{"compound": "SrPdIrAl5", "space_group": "Imm2", "method": "PET-OMat-S (machine-learned potential)", "volume [Å³/atom]": 19.2}
{"compound": "WMo₂Te₆", "space_group": "C2/m", "system": "+2.4% biaxial strain parallel to (001)", "method": "r²SCAN+rVV10", "calculated band gap [eV]": 0.00}